Calculated properties

We ran optPBE-vdW on ordered Hf0.5Zr0.5SiO4 (I-4) and found that its calculated energy band gap is 4.3 eV.

We ran WC on Al2GaP2Sb (I-4m2) and found that its calculated energy band gap is 0.9 eV.

When AgLuSSe (R-3m) (-1.5% biaxial strain in the (11-20) plane) is calculated with r²SCAN+D3(BJ), the calculated energy band gap is 1.9 eV.

When GaSiO3 (P-31m) is calculated with r²SCAN, the calculated energy band gap is 4.6 eV.

We ran HSE on dicalcium diarsenate (C2/m) (on the lattice of Ca2Ta2O7) and found that its calculated energy band gap is 5.0 eV.

When CdCaSrAsSb (Cmc2_1) is calculated with HSE, the calculated energy band gap is 1.2 eV.

We ran HSE on BiSbO3 (Pna2_1) (+1.5% uniaxial strain along [100]) and found that its calculated energy band gap is 3.4 eV.

When barium strontium fluoride (Ba2SrF6) (Immm) is calculated with WC, the calculated energy band gap is 6.8 eV.

We ran r²SCAN on intermetallic RhPd (P4/mmm) and found that its calculated energy band gap is 0.0 eV.

When manganese chromium telluride (MnCr2Te4) (P-1) is calculated with HSE (remark: doubtful), the calculated energy band gap is 0.5 eV.

We ran HSE on MgScRu (P-62m) and found that its calculated energy band gap is 0.0 eV.

We ran HSE06+D3 on HfZrBr8 (P2) and found that its calculated energy band gap is 4.1 eV.

When sodium lutetium oxide (NaLuO2) (P6_3/mmc) is calculated with B1WC, the calculated energy band gap is 5.0 eV.

We ran optB88-vdW on rhodium platinum oxide (RhPtO2) (R-3m) and found that its calculated energy band gap is 0.0 eV.

When Zr3SSe5 (P3m1) (at 2 GPa) is calculated with r²SCAN, the calculated energy band gap is 0.4 eV.

We ran HISS on intermetallic HfZr2Ni (P4/mmm) (on the lattice of HfZr2Pd) and found that its calculated energy band gap is 0.0 eV.

We ran B1WC on half-Heusler GaPtTa and found that its calculated energy band gap is 1.8 eV.

We ran SCAN0 on zinc-blende indium monobismuthide (remark: doubtful: the k-mesh, or the interpolation on it, may be too coarse) and found that its calculated energy band gap is 0.5 eV.

When intermetallic Zr2Ag3 (P4/nmm) (-1% biaxial strain in the (100) plane) is calculated with mBEEF, the calculated energy band gap is 0.0 eV.

When intermetallic AgIr2Cu (P4/mmm) is calculated with PBEsol+DMFT, the calculated energy band gap is 0.0 eV.

When AuCa2O2I (R-3m) is calculated with DFT-LDA, the calculated energy band gap is 2.1 eV.

When ordered ZrS1.5Te0.5 (P3m1) (+1% biaxial strain in the (0001) plane) is calculated with r²SCAN+rVV10, the calculated energy band gap is 0.0 eV.

We ran B1WC on indium gallium arsenide (In5Ga2As7) (I-4m2) and found that its calculated energy band gap is 0.3 eV.

We ran r²SCAN on Ba2TlInBr5Cl (P1) (on the lattice of Sr2TlInBr5Cl) and found that its calculated energy band gap is 3.5 eV.